DFT results

With HSE06+BSE, we obtain for Xe in Im-3m a median energy of the optical transitions of 8.283 eV.
Calculations on SnSeO in P3_1 (+1% biaxial strain in the (0001) plane, other dimensions held) with B1WC yield a calculated band gap of 2.01 eV.
Calculations on Rh4Cu2In2BC in I4/mmm (+4.5% shear strain between [110] and [001]) with mBEEF yield a calculated band gap of 0.00 eV.
Calculations on MnCu5P in P4/mmm with WC yield a density of states within about 0.2 eV of the Fermi level of 0.474 states/eV per atom, a spin polarisation near the Fermi level of -21.96 % and a largest spin moment on one atom of 3.679 μB.
Calculations on Ti2WAl2 in C2/m (at 5 GPa) with HSEsol yield a density of states within about 0.2 eV of the Fermi level of 0.463 states/eV per atom.
With HISS, we obtain for BeZnSeTe in I-4m2 a calculated band gap of 2.85 eV.
Calculations on Pb2Ge3HgTe6 in C2/m (on the lattice of Pb2Sn3HgTe6) with HSE yield a calculated band gap of 0.00 eV.
Calculations on ordered CrTa0.5Nb0.5C2 in R-3m (R-3m order with 40% unlike pairs) with GAM yield a density of states within about 0.4 eV of the Fermi level of 0.419 states/eV per atom, a spin polarisation near the Fermi level of 32.82 % and a largest spin moment on one atom of 2.345 μB.